orthorhombic AuAg (space group No. 59) | AM05 | density of states within about 0.2 eV of the Fermi level 0.254 states/eV per atom | mean Fermi velocity 11.35 10⁵ m/s
orthorhombic Sc4As3S (space group No. 65), +2% biaxial strain in the (001) plane | DFT-PBEsol | density of states within about 0.2 eV of the Fermi level 0.243 states/eV per atom | energy relative to the unstrained cell 9.019 meV/atom | mean in-plane stress, positive in tension 3.640 GPa
tetragonal Y4Rh3Pd (space group No. 123) | DFT-PBEsol | density of states within about 0.2 eV of the Fermi level 0.529 states/eV per atom | shear modulus (Hill average) 35.53 GPa | Young's modulus (Hill average) 96.67 GPa | elastic constant C11 162.2 GPa | elastic constant C12 87.88 GPa | elastic constant C13 95.30 GPa
trigonal B3N2As (space group No. 156), at 2 GPa | LAK | density of states within about 0.2 eV of the Fermi level 0.053 states/eV per atom
trigonal Zr2HfC2N (space group No. 164) | vdW-DF-cx | density of states within about 0.2 eV of the Fermi level 0.176 states/eV per atom
tetragonal W2B (space group No. 140), +3% uniaxial strain along [100] | DFT-PBEsol | density of states within about 0.2 eV of the Fermi level 0.590 states/eV per atom | energy relative to the unstrained cell 14.14 meV/atom | uniaxial stress, positive in tension 11.90 GPa
trigonal LiMn3S4F2 (space group No. 164), -1% uniaxial strain along [11-20] | r²SCAN+rVV10 | density of states within about 0.2 eV of the Fermi level 0.261 states/eV per atom | spin polarisation near the Fermi level 91.24 % | largest spin moment on one atom 4.155 μB | energy relative to the unstrained cell 0.409 meV/atom | uniaxial stress, positive in tension -0.886 GPa
orthorhombic V5Sn (space group No. 65) | DFT-PBEsol | density of states within about 0.2 eV of the Fermi level 0.933 states/eV per atom | shear modulus (Hill average) 74.37 GPa | Young's modulus (Hill average) 196.3 GPa | Poisson's ratio (Hill average) 0.320 | longitudinal speed of sound in a polycrystal 6.201 km/s | transverse speed of sound in a polycrystal 3.189 km/s
orthorhombic Nb8Sn (space group No. 69) | rev-vdW-DF2 | density of states within about 0.2 eV of the Fermi level 1.035 states/eV per atom
rhombohedral Ba3PtAu2As3 (space group No. 155) | DFT (r2SCAN) | density of states within about 0.2 eV of the Fermi level 0.188 states/eV per atom
cubic Sc6Ga2N (space group No. 225), -0.5% biaxial strain in the (001) plane | AM05 | density of states within about 0.2 eV of the Fermi level 0.862 states/eV per atom
CuAl3 (space group P2/c) | DFT-PBEsol | density of states within about 0.2 eV of the Fermi level 0.343 states/eV per atom
Ti2GeN (space group R-3m) | LDA (VWN) | density of states within about 0.2 eV of the Fermi level 0.647 states/eV per atom | mean Fermi velocity 3.934 10⁵ m/s
hexagonal HfZrCTe (space group No. 187) | DFT-PBEsol | density of states within about 0.2 eV of the Fermi level 0.224 states/eV per atom | shear modulus (Hill average) 104.4 GPa | Young's modulus (Hill average) 254.9 GPa | elastic constant C11 268.7 GPa | elastic constant C12 79.43 GPa | elastic constant C13 96.26 GPa
tetragonal CaZnGa2Al (space group No. 119), +3% biaxial strain in the (001) plane, other dimensions held | DFT-PBEsol | density of states within about 0.2 eV of the Fermi level 0.239 states/eV per atom | energy relative to the unstrained cell 14.80 meV/atom | mean in-plane stress, positive in tension 3.943 GPa
SnGe (space group Pmm2) | TASK | density of states within about 0.2 eV of the Fermi level 0.020 states/eV per atom
rhombohedral Ga4BP4Sb (space group No. 160), at 9 GPa | r²SCAN+SOC | density of states within about 0.2 eV of the Fermi level 0.107 states/eV per atom
orthorhombic MgNiZn (space group No. 74), on the lattice of MgIrZn | rSCAN | density of states within about 0.2 eV of the Fermi level 0.421 states/eV per atom
tetragonal Zr2Ru3In (space group No. 123) | DFT-PBEsol | density of states within about 0.2 eV of the Fermi level 0.396 states/eV per atom | shear modulus (Hill average) 88.08 GPa | Young's modulus (Hill average) 229.5 GPa | elastic constant C11 337.4 GPa | elastic constant C12 128.9 GPa | elastic constant C13 122.7 GPa
orthorhombic CaLaNi (space group No. 63) | optB86b-vdW | density of states within about 0.2 eV of the Fermi level 0.906 states/eV per atom
Co2PbGe2 (space group P-3m1) | DFT (LDA) | density of states within about 0.2 eV of the Fermi level 0.648 states/eV per atom | shear modulus (Hill average) 26.17 GPa | Young's modulus (Hill average) 73.59 GPa | elastic constant C11 150.4 GPa | elastic constant C12 115.7 GPa | elastic constant C13 85.14 GPa
ZrTa2MoB4 (space group Pmm2) | DFT (r2SCAN) | density of states within about 0.2 eV of the Fermi level 0.203 states/eV per atom
orthorhombic NbRuMo2 (space group No. 44) | DFT (LDA) | density of states within about 0.2 eV of the Fermi level 0.999 states/eV per atom | mean Fermi velocity 3.745 10⁵ m/s
Hf3C2F (space group P-3m1), on the lattice of Hf3C2N | DFT-PBEsol | density of states within about 0.2 eV of the Fermi level 0.328 states/eV per atom
orthorhombic TiMoSi2 (space group No. 31) | TM (remark: doubtful: the average over energy may be far from the value at the Fermi level itself, and can even change the other way) | density of states within about 0.2 eV of the Fermi level 0.499 states/eV per atom
B2 VRu, +1% biaxial strain in the (110) plane | MS1 | density of states within about 0.2 eV of the Fermi level 1.550 states/eV per atom | mean Fermi velocity 3.181 10⁵ m/s | energy relative to the unstrained cell 1.486 meV/atom | mean in-plane stress, positive in tension 3.578 GPa
orthorhombic Hf3TiIr4 (space group No. 44) | DFT (r2SCAN) | density of states within about 0.2 eV of the Fermi level 0.591 states/eV per atom
delafossite PdCoO2, -0.75% uniaxial strain along [1-100] | DFT-PBEsol | density of states within about 0.2 eV of the Fermi level 0.163 states/eV per atom | mean Fermi velocity 5.259 10⁵ m/s | energy relative to the unstrained cell 0.441 meV/atom | uniaxial stress, positive in tension -1.911 GPa
Cu5Ge (space group R32) | DFT (r2SCAN) | density of states within about 0.2 eV of the Fermi level 0.273 states/eV per atom
monoclinic TaNbW2C2 (space group No. 6) | hybrid DFT (HSE06) | density of states within about 0.2 eV of the Fermi level 0.330 states/eV per atom
tetragonal Y2AgGa (space group No. 123), on the lattice of Y2CuGa | hybrid DFT (HSE06) | density of states within about 0.2 eV of the Fermi level 0.479 states/eV per atom | mean Fermi velocity 4.775 10⁵ m/s
Rh3In2S2 shandite | vdW-DF3-opt1 | density of states within about 0.2 eV of the Fermi level 0.469 states/eV per atom